{"compound": "cyclo[CH(Si)CHCHCHCH] adsorbed on Ni-terminated δ-Ni2Si(100) (axes b < a < c)", "method": "rev-vdW-DF2", "shortest Si–Ni bond length between adsorbate and surface [Å]": 2.30, "d_min(Si_ads-Si_surf) [Å]": 2.59, "shortest C–Ni bond length between adsorbate and surface [Å]": 2.10, "intra-adsorbate Si–C bond length [Å]": 1.97, "d_max(C-C) within the adsorbate [Å]": 1.52}
{"compound": "hydroxylated monoclinic HfO2(001), with 7.6 bridging OH per nm²", "system": "reaction O-H* + Ti(OiPr)4 → O-Ti(OiPr)3* + iPrOH (first ligand exchange), 1.06 nm² cell", "method": "r2SCAN+rVV10", "remark": "crowded by its periodic images", "d(H–O) at the TS (bond formed) [Å]": 1.21, "d(Ti–O) at the TS (bond formed) [Å]": 2.26, "d(O–H) at the TS (bond cleaved) [Å]": 1.20, "d(Ti–O) at the TS (bond cleaved) [Å]": 2.06, "lower-bound estimate of the transition structure's imaginary frequency [1/cm]": 883}
{"compound": "4H-SiC", "space_group": "P63mc", "system": "Si on C's site, in its lowest form at each charge", "method": "DD-r2SCAN", "remark": "not checked against measurements", "P_min (q = +1, E_F at VBM), lowest principal value of the elastic dipole tensor P_ij (P > 0 for expansion) [eV]": 16.6, "second-largest principal value of the elastic dipole tensor P_ij at q = +1 with the Fermi level at the valence band edge (positive sign for expansion) [eV]": 22.4, "largest principal value of the elastic dipole tensor in charge state +1 with the Fermi level at the VBM (positive for lattice expansion) [eV]": 25.4}
{"compound": "In substitutional at the Sn site of freestanding single-layer SnO", "method": "HSE06 hybrid DFT", "remark": "a lower bound, as the guest's own compounds aren't counted; not checked against measurements", "E_form (neutral, Sn-rich, solid In reservoir) [eV]": 0.74, "E_form (neutral, O-rich, solid In reservoir) [eV]": -1.61}
{"compound": "unmodified gold (111)", "system": "ordered monolayer of the thiol C11H25NS (R-SH → RS* + ½ H2, R = 11-aminoundecyl)", "method": "optB88-vdW on rev-vdW-DF2 geometries", "remark": "this kind of calculation missed its lab check; without the metal adatoms that real thiolates bind; without the herringbone reconstruction", "grafting density giving the lowest per-molecule energy (of 3.92, 4.58 and 5.49) [molecules/nm²]": 4.58}
{"compound": "[Cu(C2H8N2)(H2O)3]2+ (solvent: water)", "system": "square pyramidal, doublet, ligand bound by 2 amine N; ligand, in any protonation state: ethylenediamine", "method": "ωB97M-V/SMD//B3LYP-D4 with no outer waters", "Wiberg index of the copper–amine nitrogen bond": 0.28, "lowest Cu–O(H2O) WBI": 0.07, "highest Wiberg bond index (WBI) between Cu and a coordinated water molecule": 0.16}
{"compound": "one additional N atom incorporated in an amorphous TiSi matrix", "system": "in one cell, at the highest saddle of the easiest endless path, with nearby atoms Ti 1.93, Si 1.95, Si 2.01, Ti 2.02, Ti 2.04 Å away, without zero-point energy", "method": "r2SCAN meta-GGA", "remark": "not checked against measurements; a site's energy may be too low, if the glass itself settled; for H in metallic glasses such barriers are mostly above the measured ones; a learned potential made the glass", "diffusivity activation energy (E_a) [eV]": 2.11}
{"compound": "polar o-phase (Pca21) ZrO2 (111) film with 5 layers of metal ions and vacuum on both sides", "system": "c-axis polarization, 1 HCl added to each side of the slab, in-plane cell area 46 Å²", "method": "r2SCAN+rVV10", "remark": "not checked against measurements; it may have no barrier to the lower form; only metastable", "mean cation–O bond length for 4-coordinate O on the positively polarized surface [Å]": 2.21, "average Bader charge of O_4c on the P+ surface [e]": -1.38, "mean metal–OH distance for OH bonded to 2 metal atoms at the positive polar face [Å]": 2.23, "mean Bader charge on OH bonded to 2 cations at the positive polar face [e]": -0.68}
{"compound": "complex of a Ga vacancy and added H near the a-HfO2/a-InGa3Zn2O8 heterointerface", "system": "depth in a-InGa3Zn2O8 = 3.0 Å, relative to interface 1", "method": "TASK", "remark": "one site in one model; shallow levels aren't counted; the passivant doesn't stay bonded at the defect; includes a wider rearrangement of the stack; its depth differs with its charge", "stable charge state at the VBM of amorphous InGa3Zn2O8 [e]": 1, "equilibrium charge state at E_F = E_C in a-InGa3Zn2O8 [e]": -2}
{"compound": "amorphous TiO2", "system": "reaction Ti-O + H2O → Ti-OH + H-O of one molecule with one Ti-O bond, lowest found in a search over such bonds", "method": "rev-vdW-DF2 on r2SCAN+rVV10 geometries", "remark": "the same calculation in r2SCAN+rVV10 missed its lab check on reaction energies; a learned potential made the glass; the search is unsure in glasses with a metal; the attacked bond doesn't fully break", "energy of the product minus that of the free molecule plus the empty glass [eV]": -0.65}
{"compound": "aqueous oxidation of the Si-Si bond of SiH3-SiH3 (a cluster model of silicon) by HO2⁻", "system": "3 additional explicit water molecules, 1 M etchant, stepwise oxidation", "method": "ωB97M-V/C-PCM//B3LYP-D4", "remark": "this method missed its lab check", "Δ‡G at 25 °C (greatest increase from the reactants or any preceding local minimum) [kJ mol⁻¹]": 42.4, "log10 of the per-bond transition state theory rate in s⁻¹ at 25 °C in 1 M etchant": 5.4}
{"compound": "wurtzite Al0.67Sc0.33N with Ca on 8.33% of the cation sites and Hf on 8.33% of the cation sites", "system": "stress-free, one quasi-random Al24Sc16Hf4Ca4N48 cell, single domain", "method": "r2SCAN meta-GGA", "remark": "not checked against measurements", "stiffness matrix element C11 [GPa]": 265, "stiffness matrix element C12 [GPa]": 148, "stiffness matrix element C13 [GPa]": 129, "stiffness matrix element C33 [GPa]": 155, "stiffness matrix element C44 [GPa]": 98}
{"compound": "amorphous oxide with a metal composition of In:Ga:Zn = 1:3:2", "system": "Zn atom (bonded to 4 O; to 5 O without the defect; 3.65 Å from the defect) at an O vacancy (charge 0; the missing O was bonded to 2 Ga and 1 Zn; nearest metals Ga at 1.5 Å, Ga at 1.8 Å, Zn at 2.7 Å, Ga at 3.4 Å and Zn at 3.5 Å)", "method": "LAK on r2SCAN geometries", "remark": "such values missed their lab check; a learned potential made the glass", "nuclear quadrupole coupling constant C_Q of ⁶⁷Zn [MHz]": 14.3}
{"compound": "a Si dangling bond (backed by two C and one N) near the interface of nitrided SiO2 on 4H-SiC(11-20)", "system": "0.6 Å into the 4H-SiC from interface 2, total charge 0, reaction: Si• + H2 → Si-H + H", "method": "LC-ωPBE", "remark": "one path at one site in one model; a doubtful saddle; no saddle lies above both ends; the same calculation in HSE06 missed its lab check", "E_TS − E(DB⁰) − E(H2, gas) [eV]": 0.87}
{"compound": "HCl adsorbed on N-precovered Mo(110) with 8.0 N atoms per nm²", "system": "surface cell area 1.12 nm²", "method": "RPBE//rev-vdW-DF2", "remark": "the same calculation in rev-vdW-DF2 missed its lab check on clean surfaces; an adsorbed state may be short-lived", "adsorbate binding energy (negative = attractive) [eV]": 0.07}
{"compound": "hydrogen interstitial in a-InGaZnO4", "system": "model 5 (168 atoms/cell), Fermi level at E_C, reservoir ½H2", "method": "HSE06 (relaxed in HSE06)", "remark": "a learned potential made the glass; not checked against measurements", "E_f at the most stable site (q = +1) [eV]": -0.97, "formation energy at the most stable site in charge state -1 (hydride only at charge -1) [eV]": 0.51}